Al<sub>3</sub>PtTa<sub>2</sub> in #166 was studied in r2SCAN, where its ħω_p (intraband, unscreened) equals 4.00 eV, its minimum unscreened plasma energy over polarizations equals 3.88 eV, its lowest-energy plasmon equals 20.20 eV, its α<sub>s</sub> (opaque sample) equals 44 %, its visible light transmittance of a 10 nm film equals 20 % and its hyperbolic bandwidth equals 0.00 eV.

Within r2SCAN, InHfMg<sub>2</sub> in #123 is found to have a ħω_p (intraband, unscreened) of 4.35 eV, a minimum unscreened plasma energy over polarizations of 4.29 eV, a lowest-energy plasmon of 12.67 eV, an α<sub>s</sub> (opaque sample) of 44 %, a visible light transmittance of a 10 nm film of 22 % and a hyperbolic bandwidth of 0.00 eV.

Within r2SCAN, Sc<sub>8</sub>AsP<sub>3</sub>Te<sub>3</sub> in #166 is found to have a ħω_p (intraband, unscreened) of 2.52 eV, a minimum unscreened plasma energy over polarizations of 1.49 eV, a lowest-energy plasmon of 16.79 eV, an α<sub>s</sub> (opaque sample) of 60 %, a visible light transmittance of a 10 nm film of 46 % and a hyperbolic bandwidth of 0.04 eV.

Ga<sub>2</sub>Nb<sub>4</sub>CN in #164 was studied in r2SCAN, where its ħω_p (intraband, unscreened) equals 3.55 eV, its minimum unscreened plasma energy over polarizations equals 1.60 eV, its lowest-energy plasmon equals 17.91 eV, its α<sub>s</sub> (opaque sample) equals 45 %, its visible light transmittance of a 10 nm film equals 22 % and its hyperbolic bandwidth equals 0.00 eV.